Calculated properties

DFT (r2SCAN) gives Mn₂FeRuGe₂ (P4̄m2, tetragonal) a V/N of 15 Å³/atom.
DFT (r2SCAN) gives AlSbOF₄ (Cc, monoclinic) a V/N of 14 Å³/atom.